DFT results

According to DFT-r2SCAN, Na3In2CoO6(010) surface [C2/m, No. 12] (9.4 Å thick film) has a surface energy per unit area of 1.5 J/m^2.
At the DFT-PBE level, L12 Fe3Pt(111) surface (8.5 Å thick film) (remark: doubtful: it includes the strain energy of another functional's geometry) shows a surface energy per unit area of 1.9 J/m^2.
At the DFT-r2SCAN level, a 2D slab of chromium(III) oxide chloride (CrOCl) [Pmmn, No. 59] (1 ML) shows an IP of 6.5 eV.
According to PET-OMat-S+D3(BJ) (machine-learned potential), InGaSeTe [R3m] (remark: without LO-TO splitting) has an ω_max(Γ) of 244 cm^-1.
According to DFT-PBEsol, La9Pd5Pt [P1, No. 1] has a heat of formation of -0.7 eV/atom.
According to DFT-PBE, Si3CGe2(100) surface [I-4m2, No. 119] (5.4 Å thick film) has a density of states N(E) averaged over approximately EF ± 0.2 eV of 0.427 states/eV per atom.
According to DFT-r2SCAN, the (001) surface of elemental chromium (Cr) [Im-3m, No. 229] (9.9 Å thick film) (remark: doubtful) has a vacuum work function of 4.0 eV. As measured, Cr (Im-3m) has a work function of 4.4 eV (polycrystal, preferred literature value).
According to PBE0@PBE, the (001) surface of KNaTe [Pnma] (18.8 Å film) has an electron affinity of 1.3 eV.